Calculated properties

According to LAK on r²SCAN geometries, a Ga atom (bonded to 4 O; 3.28 Å from the defect) at an O vacancy (charge 0; the missing O was bonded to 3 Ga; nearest metals Ga at 1.6 Å, Ga at 1.7 Å, Ga at 2.3 Å, Ga at 3.2 Å and Ga at 3.3 Å) in non-crystalline Ga-Zn oxide of metal composition Ga:Zn = 5:1 (remark: such values missed their lab check; a learned potential made the glass; includes a lasting rearrangement of the glass) has a ⁷¹Ga quadrupole coupling C_Q (eQV_zz/h) of -20.1 MHz. According to r2SCAN, a Ga atom (bonded to 5 O; 3.93 Å from the defect) at an O vacancy holding one H (charge +1; as H on metal; the missing O was bonded to 1 In and 2 Ga; nearest metals Ga at 1.7 Å, In at 2.2 Å, Ga at 2.8 Å, Ga at 3.0 Å and Ga at 3.3 Å) in amorphous In-Ga oxide (In:Ga = 1:5) (remark: such values missed their lab check; a learned potential made the glass; includes a lasting rearrangement of the glass) has a ⁷¹Ga quadrupole coupling C_Q (eQV_zz/h) of 17.1 MHz and an EFG tensor asymmetry of 0.74. According to r2SCAN, a Ga atom (bonded to 4 O; 3.66 Å from the defect) at an O vacancy (charge 0; the missing O was bonded to 2 Ga; nearest metals Ga at 1.6 Å, Ga at 1.7 Å, Ga at 2.6 Å, In at 3.3 Å and In at 3.5 Å) in non-crystalline In-Ga oxide of metal composition In:Ga = 1:2 (remark: such values missed their lab check; a learned potential made the glass; the sign means little, as η is near 1) has a ⁷¹Ga quadrupole coupling C_Q (eQV_zz/h) of -13.4 MHz and an EFG tensor asymmetry of 0.99. According to r²SCAN with semicore states, a Ga atom (bonded to 4 O at 1.78 to 1.89 Å) in Ga2O3 (amorphous) (pristine structure from quench run 8) (remark: such values missed their lab check; a learned potential made the glass) has a ⁷¹Ga quadrupole coupling C_Q (eQV_zz/h) of -25.3 MHz. According to r2SCAN, a Ga atom (bonded to 5 O; 3.31 Å from the defect) at interstitial H (charge -1; as H on metal; nearest metals Ga at 1.7 Å, In at 2.2 Å, In at 2.8 Å, Ga at 2.9 Å and Ga at 3.1 Å) in non-crystalline In-Ga oxide of metal composition In:Ga = 2:1 (remark: such values missed their lab check; a learned potential made the glass; the structure isn't a minimum in HSE06; usually not the lowest form at this charge) has a ⁷¹Ga quadrupole coupling C_Q (eQV_zz/h) of -15.3 MHz and an EFG tensor asymmetry of 0.36. According to r2SCAN, a Ga atom (bonded to 4 O; 3.82 Å from the defect) at an O vacancy holding one H (charge +1; as H on metal; the missing O was bonded to 3 Ga; nearest metals Ga at 1.9 Å, Ga at 2.4 Å, Ga at 2.8 Å, Zn at 2.9 Å and Zn at 3.4 Å) in amorphous Ga-Zn oxide (Ga:Zn = 1:1) (remark: such values missed their lab check; a learned potential made the glass) has a ⁷¹Ga quadrupole coupling C_Q (eQV_zz/h) of 23.8 MHz and an EFG tensor asymmetry of 0.57. At the LAK on r²SCAN geometries level, a Ga atom (bonded to 4 O; 3.56 Å from the defect) at an O vacancy (charge +2; the missing O was bonded to 3 Ga; nearest metals Ga at 2.4 Å, Ga at 2.8 Å, Ga at 2.9 Å, Ga at 3.2 Å and Ga at 3.3 Å) in a-InGaZnO (In:Ga:Zn = 1:4:1) (remark: such values missed their lab check; a learned potential made the glass; includes a lasting rearrangement of the glass; the sign means little, as η is near 1) shows a ⁷¹Ga quadrupole coupling C_Q (eQV_zz/h) of 19.9 MHz. According to LAK on r²SCAN geometries, a Ga atom (neighbours O at 1.83, 1.84 and 1.84 Å; H at 1.60 Å; nearest metal Zn at 2.93 Å; 1.6 Å from the defect) at an O vacancy holding two H (charge 0; as two H on metals; the missing O was bonded to 2 Ga and 1 Zn; nearest metals Zn at 1.7 Å, Ga at 1.9 Å, Ga at 2.1 Å, Ga at 3.1 Å and Zn at 3.3 Å) in a-InGaZnO (In:Ga:Zn = 1:2:1) (remark: such values missed their lab check; a learned potential made the glass) has a ⁷¹Ga quadrupole coupling C_Q (eQV_zz/h) of 21.9 MHz and an EFG tensor asymmetry of 0.03. At the HSE06 on r²SCAN geometries level, a Ga atom (bonded to 5 O; to 4 O without the defect; 3.75 Å from the defect) at an O vacancy (charge +2; the missing O was bonded to 2 Ga and 1 Zn; nearest metals Ga at 1.9 Å, Ga at 2.0 Å, Zn at 2.0 Å, Zn at 3.2 Å and Ga at 3.3 Å) in non-crystalline Ga-Zn oxide of metal composition Ga:Zn = 2:1 (remark: such values missed their lab check; a learned potential made the glass; includes a lasting rearrangement of the glass; the sign means little, as η is near 1) shows a ⁷¹Ga quadrupole coupling C_Q (eQV_zz/h) of -14.2 MHz. At the r2SCAN level, a Ga atom (bonded to 4 O; 2.53 Å from the defect) at an O vacancy holding two H (charge +2; as one H on metal and a hydroxyl; the missing O was bonded to 1 Ga and 3 Zn; nearest metals Zn at 1.7 Å, Zn at 2.0 Å, Zn at 2.9 Å, Ga at 3.0 Å and Zn at 3.1 Å) in non-crystalline Ga-Zn oxide of metal composition Ga:Zn = 1:2 (remark: such values missed their lab check; a learned potential made the glass; includes a lasting rearrangement of the glass) shows a ⁷¹Ga quadrupole coupling C_Q (eQV_zz/h) of 19.3 MHz and an EFG tensor asymmetry of 0.69. According to LAK on r²SCAN geometries, a Ga atom (bonded to 5 O at 1.89 to 2.02 Å) in a-InGaZnO (In:Ga:Zn = 2:1:1) (pristine structure from quench run 8) (remark: such values missed their lab check; a learned potential made the glass) has a ⁷¹Ga quadrupole coupling C_Q (eQV_zz/h) of 16.8 MHz. At the HSE06 on r²SCAN geometries level, a Ga atom (bonded to 6 O; to 5 O without the defect; 2.48 Å from the defect) at an O vacancy holding two H (charge +2; as one H on metal and a hydroxyl; the missing O was bonded to 2 In and 2 Ga; nearest metals Ga at 1.9 Å, Ga at 2.4 Å, In at 2.5 Å, In at 3.0 Å and In at 3.4 Å) in a-InGaZnO (In:Ga:Zn = 2:3:1) (remark: such values missed their lab check; a learned potential made the glass) shows a ⁷¹Ga quadrupole coupling C_Q (eQV_zz/h) of -10.5 MHz.